Simulation summary

Crystal, Symmetry, Case, Method, Remark, Result
"hydroxylated monoclinic HfO2(-111), with 2.3 terminal OH, 2.3 bridging OH and 2.3 H2O per nm²", -, "Si atom (in Cl4Si2; bonded to 3 Cl and Si) of reacted Si2Cl6 (split into Cl4Si2 (on O) and 2 × Cl (on Hf)), coverage 0.76 per nm²", r2SCAN ΔSCF on r2SCAN+rVV10 geometries, "its lab check passed, but had no case like this; other products may be lower", "E_B(Si 2p3/2) (adsorbate-free surface E_vac = 0, calibrated to one experimental line) 107.40 eV"
HZO (HfZrO4), Pc, "lanthanum–titanium complex (LaZr–TiHf), atomically ordered alloy, global-minimum geometry for each charge state q", r²SCAN, the pair may not be bound; not checked against measurements, "transition level ε(2-/3-) measured from the VBM 4.42 eV; dε(-2/-3)/dP, referenced to the VBM 24 meV/GPa; shift per unit pressure of the (-2/-3) trap depth measured from the conduction band edge, E_C − E_T -11 meV/GPa"
4H-silicon carbide, P63mc, "silicon–carbon complex (Si_C–C_i), 4H polytype, charge +1, spin 1/2, on the quasi-cubic site of C, about Cs symmetry, nucleus: C with 4 Si at 1.85 to 1.89 Å, 3.97 Å from the atom with the most spin, mean of 2 alike", PBEsol on HSE06 geometries, this charge is never the stable one, A_iso(¹³C) 9.57 MHz; ¹³C anisotropic hyperfine parameter b (A∥ = a + 2b) 1.70 MHz; site spin magnetisation (Voronoi-cell integration) 0.016 electrons
"edge-site Si(OH)-H Si-H oxidation on a ten-atom H-terminated silicon cage (Si(100) cluster model) by H2O2 with HCl, aqueous", -, "microsolvated with 3 more H2O, 1 mol/L etchant, pre-formed etchant complex, alternative route, oxidation in a single step", ωB97M-V/C-PCM//B3LYP-D4, "this method missed its lab check; probably too high, as this functional overestimates saddles with a long O-O bond", "ΔG‡(25 °C, largest rise from reactants or any earlier minimum) 115.2 kJ mol⁻¹"
a-GaZnO (Ga:Zn = 1:1), -, "H atom (neighbours Ga at 1.55 Å (which has 3 O); nearest O at 2.54 and 2.73 Å) at an O vacancy holding one H (charge 0; as H on metal; the missing O was bonded to 2 Ga and 1 Zn; nearest metals Ga at 1.8 Å, Ga at 1.8 Å, Ga at 3.5 Å, Zn at 3.6 Å and Zn at 3.6 Å)", HSE06 on r2SCAN geometries, a learned potential made the glass; this form is never the stable one in HSE06, spin-up minus spin-down s-electron count in the atomic PAW sphere 0.031 electrons
V_Ga near the Si3N4/Al0.25Ga0.75N interface on the polar faces of Al0.25Ga0.75N, -, "0.7 Å into the Al0.25Ga0.75N from interface 1, the metal face, (0001), of Al0.25Ga0.75N against Si3N4, at a site bonded to 4 N, Fermi level at the VBM of Al0.25Ga0.75N, against α-Ga", HSE06, one site in one model; includes a wider rearrangement of the stack; a hybrid's energy for a metal is a doubtful reference; not checked against measurements, E_f (q = +2) 4.21 eV; E_f (q = +1) 4.94 eV
first transition state for NH3-assisted hydrolysis of the Si–N bond in Si(CH3)(NH2)2-NHSiH3 (SiCN cluster model) in aqueous solution, -, "3 further explicit waters, etchant at 1 mol/L, associative path; at this point: Si-O forms and H transfer", ωB97M-V/SMD//B3LYP-D4, -, "Si(central)–N(leaving) Wiberg index 0.75; IAO net charge q(Si) of the central atom 1.64 e; IAO charge q(N) of the leaving atom -1.17 e; WBI(Si–O, forming) 0.32"
a-InGaZnO (In:Ga:Zn = 1:4:1), -, "O atom (bonded to 1 In, 1 Ga and 2 Zn; 3.13 Å from the defect) at an O vacancy (charge +2; the missing O was bonded to 1 In, 1 Ga and 1 Zn; nearest metals Ga at 2.0 Å, Zn at 2.3 Å, In at 2.8 Å, Ga at 3.1 Å and Zn at 3.1 Å)", HSE06 on r2SCAN geometries, such values missed their lab check; a learned potential made the glass; includes a lasting rearrangement of the glass, electric quadrupole coupling constant C_Q of the O-17 nucleus 1.01 MHz
wurtzite aluminum nitride, -, "oxygen–zinc complex (ON–ZnAl), charge 0, atom: Zn with 3 N at 1.96 to 1.98 Å and 1 O at 2.25 Å, part of the defect", r²SCAN, -, ground-state q_Bader(Zn) 1.08 e
rhodium aluminide (RhAl), Pm-3m, "Ta solute, chemical potentials bounded by the elemental phases or spontaneous vacancy formation, competing compounds not considered", RPBE on r2SCAN geometries, the same calculation in r2SCAN missed its lab check; may not be converged with the cell's size; this route is in doubt, "Rh-rich equilibrium activation enthalpy of diffusion via V_Al, with its most stable site as the zero of energy 2.93 eV; equilibrium activation energy for diffusion by the Al vacancy mechanism, relative to its most stable site (Al-rich limit) 4.55 eV"
non-crystalline InGaZnO4 formed by cooling at 270 kelvin per picosecond, -, "O atom (neighbours Zn at 2.06 Å (which has 5 O), In at 2.10 Å (6 O), Zn at 2.12 Å (5 O), In at 2.21 Å (6 O)), defect-free quenched configuration #6, spectral broadening 1 eV, measured ZnO peak used as the energy calibration standard", r2SCAN with half a core hole, not checked against measurements; a learned potential made the glass, "O K-edge absorption intensity at the top of peak 1 of 3 (as a cross section) 0.92 Mb; X-ray absorption cross-section σ at the 2nd of 3 O K-edge peaks 1.05 Mb; O K-edge XAS peak height (absolute cross section, 3rd of 3 peaks) 0.50 Mb"
"SiH2I2(ads) on (Ni,Si)-terminated NiSi(111) with CO(ads) already present at 8.6 nm⁻²", -, simulation cell of 1.16 nm² in the surface plane, rev-vdW-DF2, this method missed its lab check on clean surfaces; the surface itself rearranges; it may split as it lands; an adsorbed state may be short-lived; the clean surface was searched harder than the layer; it binds differently on the clean surface, adsorption energy difference from the bare surface (positive if weaker) 0.24 eV
W(001)/orthorhombic Hf0.5Zr0.5O2/W(001) stack, -, Zr atom (bonded to 5 O at 2.03 to 2.33 Å and 1 H at 2.11 Å; bonded to the added H; 3.0 Å into the orthorhombic Hf0.5Zr0.5O2 from the electrode's outer plane that the polarization points away from) at interstitial H (1.5 Å into the orthorhombic Hf0.5Zr0.5O2 from the electrode's outer plane that the polarization points away from) in a stack, r2SCAN ΔSCF, "atoms' shifts narrowly missed their lab check; one small model of the interface; a final state screened by an electron from the metal, up to 1 eV under the poorly screened one; the oxide's binding energies are probably too high", "Zr 3d BE shift vs. ZrF4(g) (solid from E_F, gas from E_vac) -9.64 eV"
the reaction Cu(hfac)(vtms)* + H* → Cu(vtms)* + Hhfac* on Cu(111), -, "Hhfac: hexafluoroacetylacetone (enol), hfac: hexafluoroacetylacetonate, vtms: vinyltrimethylsilane, SiC5H12", r2SCAN+rVV10//rev-vdW-DF2, "the same calculation in rev-vdW-DF2 missed its lab check; the saddle is only one stage's, and another may be higher; DFT didn't follow the whole path", reaction barrier referenced to the separately adsorbed reactants 1.07 eV
bilayer of GaSe-type GaInS2 (S-In-Ga-S from the bottom) on SnSe2 midway between AbC AbbA and AbC BccB stacking, -, "stacking notation starts at the bottom, capitals mark anions, common in-plane lattice imposed on the layers", rev-vdW-DF2, not checked against measurements, potential step (top vacuum minus bottom vacuum) 265.3 mV
"loss of one O atom from adsorbed MoO2Br2 to the Mo(321) surface, leaving MoOBr2* and O*, at an oxygen precoverage of 10.8 atoms per nm²", -, simulation cell of 1.11 nm² in the surface plane, harmonic transition-state theory on rev-vdW-DF2, "this method missed its lab check on clean surfaces' barriers; the barrier may be too high, as the path starts above the reactants' lowest state; the saddle has no imaginary mode on a rigid slab; the surface itself rearranges; the layer rearranges into a higher form than its reference, and a lower one may exist; may be too fast, as any rise to the separated fragments isn't counted", "log10 γ (reaction probability per gas-phase collision with the surface, no blocking by the layer, 300 °C) 0.0"
pre-reaction complex of the gas-phase protolysis Nb(OH)3Cl2 + H2O → Nb(OH)4Cl + HCl, -, 2S+1 = 1, ωB97X-D3(BJ), -, "entropy minus the summed entropies of the isolated reactants, all at 1 bar and 298 K -144.5 J/(mol K); Hirshfeld fragment charge (first reactant) -0.17 e"
pristine aluminum (111) substrate, -, "N atom (bonded to 2 C and Zr, and to Al of the surface; one of 2 alike) of intact adsorbed ZrCp(NMe2)3, coverage = 0.91/nm2", PBEsol ΔSCF on r2SCAN+rVV10 geometries, "its lab check passed, but had no case like this; partly dissociated, with a bond stretched by over 18%", "N 1s binding energy (referenced to the Fermi level, calibrated to one measured line) 398.75 eV"
fluorinated cubic bixbyite In2O3(111) with F density 10.1 nm⁻², -, "etch step *InF4 + HCl(g) → *InF4-Cl + H (on 1 F) (HCl splitting its H-Cl bond), periodic slab with a lateral area of 1.78 nm²", r2SCAN+rVV10, "the surface has many forms, and lower ones may exist", "transition-state shift in the cell's outward dipole moment, referenced to the surface before the step 0.11 e Å"
hydroxylated (0001) surface of hexagonal La2O3 with 10.0 OH groups per nm², -, "O atom (in C6H17HfN2O; bonded to H and Hf, and to La of the surface; accepting an H bond from O) of the adsorbed product of the step O-Hf(NEtMe)3* + H2O → O-Hf(NEtMe)2(OH)* + HNEtMe (earlier: Hf(NEtMe)4 binds at O-H and loses NEtMe as HNEtMe), coverage = 0.83/nm2", HSE06 ΔSCF on r2SCAN+rVV10 geometries, "its lab check passed, but had no case like this; one of several forms of this termination; the surface is metastable, as it has a lower form; the product may have lower forms; a little less sure, as it converged slowly", "E_B(O 1s) (adsorbate-free surface E_vac = 0, calibrated to one experimental line) 534.85 eV"
amorphous HfO2/amorphous SiO2 heterostructure, -, O atom (bonded to 3 Hf at 1.97 to 2.09 Å; 3.8 Å from the defect's centre; 3.2 Å into the amorphous HfO2 from the other interface) at an O vacancy (charge +1; spin moment 1 μB; 5.5 Å into the amorphous HfO2 from the interface) in a stack, PBEsol ΔSCF on HSE06 geometries, atoms' shifts narrowly missed their lab check; one small model of the interface, "ΔE_init(O 1s) relative to the mean binding energy inside defect-free a-HfO2 -0.07 eV; total minus initial-state O 1s BE shift, both measured from the mean line inside the amorphous HfO2 with the defect absent 0.03 eV"
pristine gold (111) substrate, -, "C atom (in CH3; bonded to 3 H, and to Au of the surface) of the adsorbed product of the step AlMe3 → AlMe2* + Me*, coverage = 0.86/nm2", RPBE ΔSCF on r2SCAN+rVV10 geometries, "its lab check passed, but had no case like this; the real surface's full reconstruction is left out; the product may have lower forms", "C 1s binding energy (referenced to the Fermi level, calibrated to one measured line) 282.86 eV"
reactant complex of the gas-phase ligand exchange Ir(acac)3 + AlH3 → IrH(acac)2 + AlH2(acac), -, singlet; acac: acetylacetonate, ωB97X-D3(BJ), -, Al–O distance (bond formed in the reaction) 1.99 Å; MBO of the Al–O bond that forms in the reaction 0.44
reaction Ru(tmm)(CO)2* → Ru(tmm)(CO)* + CO* on Al/Ru-terminated RuAl(110), -, tmm: trimethylenemethane, rev-vdW-DF2, this method missed its lab check, E_a from the adsorbed reactant 0.25 eV
AlH3* → AlH2* + H* on the Al-terminated NiAl(100) surface, -, -, rev-vdW-DF2, this method missed its lab check, E_a from the adsorbed reactant 0.40 eV; apparent activation energy relative to the gas-phase reactant -2.48 eV
Ge on Ga's site with added H near the interface of SiO2 on the polar faces of GaN, -, "3.2 Å into the GaN from interface 1, the Ga face, (0001), of GaN against SiO2", HSE06, one site in one model; this method missed its lab check, defect transition level (+2/+1) above E_V of GaN 2.44 eV
gaseous WF6, -, name: tungsten hexafluoride, binary-encounter-Bethe (BEB) theory on G0W0 levels//ωB97X-D3(BJ), not checked against measurements, ionization rate constant K_iz for Maxwellian electrons at T_e = 2 eV 1.6e-17 m³/s; ionization rate constant K_iz for Maxwellian electrons at T_e = 3 eV 3.4e-16 m³/s; ionization rate constant K_iz for Maxwellian electrons at T_e = 5 eV 4.6e-15 m³/s; ionization rate constant K_iz for Maxwellian electrons at T_e = 10 eV 4e-14 m³/s
"ZnO(10-10) (wurtzite, clean surface)", -, "I atom (in H2ISi; bonded to Si, and to Zn of the surface) of reacted SiH2I2 (split into H2ISi (on O and Zn) and I (on Zn)), coverage = 0.75/nm2", r2SCAN on r2SCAN+rVV10 geometries, other products may be lower, "Bader atomic charge q(I) in the electronic ground state -0.49 e; final-state Bader charge of I, including the core-hole charge 0.12 e; Bader electron gain ΔN of the adsorbate in response to core ionization (overestimates the transferred charge) 0.26"
niobium (Nb), Im-3m, "under uniaxial tension along [111], all other stress components relaxed", r²SCAN, -, elastic strain energy per atom under a tensile strain of 10% 24.3 meV atom⁻¹; elastic strain energy per atom under a tensile strain of 12.5% 44.4 meV atom⁻¹; elastic strain energy per atom under a tensile strain of 15% 72.2 meV atom⁻¹; elastic strain energy per atom under a tensile strain of 17.5% 107.7 meV atom⁻¹; elastic strain energy per atom under a tensile strain of 20% 149.9 meV atom⁻¹; elastic strain energy per atom under a tensile strain of 22.5% 198.4 meV atom⁻¹
"HfSSe (S/Hf/Se, bottom to top) atop monolayer HfS2, AbC AcB stacking", -, "stacking notation starts at the bottom, capitals mark anions, common in-plane lattice imposed on the layers", optB86b-vdW, not checked against measurements, potential step (top vacuum minus bottom vacuum) 43.4 mV; rigid-layer shear (C) mode frequency 12.7 cm^-1; interlayer breathing frequency ω_LB in the rigid-layer model 29.9 cm^-1
CH2CH2I(ads) on CO-precovered Rh(111) with a CO areal density of 9.9 × 10^14 cm⁻², -, simulation cell of 1.01 nm² in the surface plane, rev-vdW-DF2, -, q_ads (Bader) 0.42 e; change in surface work function after adsorption -0.95 eV; wavenumber of the stiffest harmonic adsorbate mode 3182 cm^-1
F–Si(100)(2×1) with one Si–F bond per dimer atom, -, "Al atom (bonded to 3 C, and to F of the surface) of intact adsorbed AlEt3, coverage = 0.85/nm2", r2SCAN+rVV10, "at best metastable, as a reacted form is lower", minimum Al–C bond length 1.96 Å; largest bonded Al–C distance 1.99 Å; distance from adsorbate Al to the bonded surface F atom 2.12 Å; vertical distance above the highest heavy atom of the adsorbate-free surface 2.0 Å